Formula & Symmetry & Case & Theory & Remark & Isotropic ²⁷Al hyperfine coupling a [MHz] & Axial ²⁷Al hyperfine coupling b (A∥ = a + 2b) [MHz] \\
\hline
wurtzite AlN & P63mc & vacancy of N, charge +2, spin 1/2, about C3v symmetry, nucleus: Al with 3 N at 1.82 Å, 3.66 Å from the atom with the most spin & r2SCAN on HSE06 geometries & the isotropic part lacks core polarization & -6.59 & 2.38 \\
monoclinic HfO2 & - & Al–H complex (Al_{Hf}–H_{i}), charge -1, spin 1/2, about C1 symmetry, nucleus: Al with 6 O at 1.87 to 2.13 Å, part of the defect, 4.24 Å from the atom with the most spin & DD-PBE0 on HSE06 geometries & this charge is never the stable one; the isotropic part lacks core polarization & 0.52 & 0.11 \\
α-Al2O3 & R-3c & C on Al's site, charge 0, spin 1/2, about C3 symmetry, nucleus: Al with 6 O at 1.76 to 2.19 Å, 2.95 Å from the atom with the most spin, mean of 3 alike & DD-PBE0 on HSE06 geometries & the isotropic part lacks core polarization & 7.85 & 1.19 \\
quartz (SiO2) & P3221, No. 154 & Al–H complex (Al_{Si}–H_{i}), charge +1, spin 1/2, about C1 symmetry, nucleus: Al with 4 O at 1.66 to 1.83 Å, part of the defect, 1.76 Å from the atom with the most spin & DD-PBE0 on HSE06 geometries & HSE06, which gave the structure, may spread the hole too far; the isotropic part lacks core polarization & -38.2 & 1.35 \\
HfZrO4 & Pc & Al on Hf's site next to a vacancy of O, polar orthorhombic phase, Hf and Zr in alternate (001) planes, charge 0, spin 1/2, on the O site with 2 Hf and 2 Zr at a mean 2.19 Å, about C1 symmetry, nucleus: Al with 6 O at 1.90 to 2.14 Å, part of the defect, 3.79 Å from the atom with the most spin & DD-PBE0 on HSE06 geometries & the isotropic part lacks core polarization & 0.13 & 0.37 \\
anatase TiO2 & I41/amd, No. 141 & Ti-site Al (Al_{Ti}), charge 0, spin 1/2, about Cs symmetry, nucleus: Al with 6 O at 1.85 to 1.94 Å, part of the defect, 1.94 Å from the atom with the most spin & hybrid DFT (HSE06) & a lower, rearranged state exists; the isotropic part lacks core polarization & -17.1 & 1.13 \\
4H-SiC & - & Si-site Al (Al_{Si}), 4H polytype, charge 0, spin 1/2, on the hexagonal site of Si, about C1 symmetry, nucleus: Al with 4 C at 1.97 to 2.01 Å, part of the defect, 2.01 Å from the atom with the most spin & PBEsol on HSE06 geometries & the cell is far too small for this state; sensitive to the k-mesh; rough, as it's sensitive to the k-mesh; the isotropic part lacks core polarization & -5.89 & 2.78 \\
tetragonal SrTiO3 & I4/mcm & Al on Ti's site, charge 0, spin 1/2, about C1 symmetry, nucleus: Al with 6 O at 1.88 to 1.95 Å, part of the defect, 1.92 Å from the atom with the most spin & DD-PBE0 on HSE06 geometries & this charge is never the stable one; some of the distortion may be the host's own; the isotropic part lacks core polarization & -17.8 & 0.74 \\
diamond cubic Si & Fd-3m & Al on Si's site next to interstitial Cr, charge +1, spin 2, about Cs symmetry, nucleus: Al with 4 Si at 2.36 to 2.55 Å and 1 Cr at 2.48 Å, part of the defect, 2.48 Å from the atom with the most spin & r2SCAN on HSE06 geometries & the isotropic part lacks core polarization & -10.1 & -2.59 \\